Within HSE06, Hf₂ZrVMn₂Si₄ [Cm] is found to have a volume of 15.1 Å³ per atom. Within HSE06, Ba₂Au₅Ga [I4mm] is found to have a calculated band gap of 0.00 eV. Within rVV10, I substituting for S (site 1 of 3) in In2Ga2S3Te [P3m1] (1 in 12) (remark: doubtful) is found to have a substitution energy of 0.88 eV. ordered HfTe₁.₅Se₀.₅ [Pm] was studied in r2SCAN+D3(BJ), where its calculated band gap equals 0.00 eV. Within LDA, a neutral vacant Zr site (Va_Zr) in BaZrP₂ [R-3m] (28-atom supercell) (remark: doubtful: the average over energy may be far from the value at the Fermi level itself, and can even change the other way) is found to have a density of states within about 0.4 eV of the Fermi level of 0.514 states/eV per atom. Within MS0, TaMoS₃Te [P2/m] is found to have a density of states within about 0.4 eV of the Fermi level of 0.441 states/eV per atom. Within PBEsol, a (110) thin film of MgScAu₂ (thickness t ≈ 9 Å) is found to have a work function of 3.80 eV. Within PBEsol, a neutral Ag interstitial in Sr2CaAg2 [P4/mbm] (30-atom cell, from the pure elements) is found to have a defect formation energy of 0.57 eV. A (10-11)-oriented surface of BaCa₂P₂ [P-3m1] (thickness t = 3.6 Å) was studied in r2SCAN+D3(BJ)-ATM+SOC (remark: doubtful: it includes the strain energy of another functional's geometry), where its surface energy equals 0.62 J/m². Within HSE06, a neutral Ga-on-Y antisite in YZn6Ga2 [P4/mmm] (36-atom cell) is found to have a density of states within about 0.4 eV of the Fermi level of 0.211 states/eV per atom. Neutral Se on the Te site (Se_Te) in ordered InTe₀.₄Se₀.₂S₀.₄ [C2/m] (30-atom supercell, referenced to the pure elements) was studied in optB88-vdW (remark: doubtful: it includes the strain energy of another functional's geometry), where its defect formation energy equals -0.53 eV. A (100)-oriented surface of Ta₂NbWRu₂ [Cmmm] (thickness t = 6.7 Å) was studied in r2SCAN, where its mean distance to the nearest neighbour equals 2.687 Å, its distance between the film's outermost nuclei equals 4.489 Å and its shortest distance between two atoms equals 2.597 Å. Within PBEsol, a neutral vacant N site (Va_N) in Zr₅C₃N₂ [R-3m] (40-atom supercell, referenced to the pure elements) is found to have a defect formation energy of 3.29 eV. Within HSE06+D3(BJ), Ta₆GeSe₁₁ [P-62m] (closely spaced impurity pair) is found to have a density of states within about 0.4 eV of the Fermi level of 0.494 states/eV per atom. Be substituting for Zn in Cu2ZnSnS4 [I-4] (1 in 4) was studied in PBEsol, where its calculated widest gap near the Fermi level equals 0.262 eV and its calculated gap between filled and empty levels equals 0.262 eV. NiPS [Pca2₁] was studied in MACE-MPA-0 (machine-learned potential), where its shear modulus (Hill average) equals 63.21 GPa, its Young's modulus (Hill average) equals 159.7 GPa, its Poisson's ratio (Hill average) equals 0.263, its longitudinal speed of sound in a polycrystal equals 6.474 km/s, its transverse speed of sound in a polycrystal equals 3.670 km/s and its elastic Debye temperature equals 499.9 K.